First-principles data

Measurements on bulk InS (β, orthorhombic) find a smallest direct gap of 2.58 eV.
Q: What does PBE+D3(BJ) give for a 2D form of hexagonal InS [P-6m2] (thickness 1 layer)?
A: The calculated lowest direct bandgap is 2.005 eV.